First-principles data

r2SCAN run on SrPd₇ClF₁₅ (R3) finished: K0 = 99 GPa
r2SCAN+rVV10, against HSE06's band edges run on LiZn3InS5 (C2), P on S's site finished: donor ionization energy = 2.06 eV, EA − EV of the dopant = 1.28 eV, distance of the deepest charge transition level from the closer band edge = 1.28 eV
r2SCAN+rVV10 run on BaGaSbO (P63mc) finished: K0 = 52 GPa
r2SCAN run on Pb6Sc7Hf8N12 (P-31m), (0001) surface finished: surface energy = 0.09 J/m^2
HSE06 run on calcium magnesium molybdenum selenide (CaMgMo₆Se₈) (P1̄) finished: computed min. direct gap = 1.83 eV, computed energy gap including spin-orbit interaction = 1.77 eV
the study of a defect (r2SCAN+rVV10, against HSE06's band edges) run on indium gallium aluminum phosphide (In₂GaAlP₄) (I4̄), substitutional Si impurity at the P site finished: ΔEf of the defect at midgap under optimal growth conditions for its formation = 1.01 eV
r2SCAN+rVV10 run on rubidium gadolinium scandium oxide (Rb₅Gd₂Sc₃O₁₀) (Cmcm) finished: mean atomic volume = 15.6 Å³/atom
r2SCAN run on LiCoV4O8 (R-3m) finished: ΔHf = -2.44 eV atom⁻¹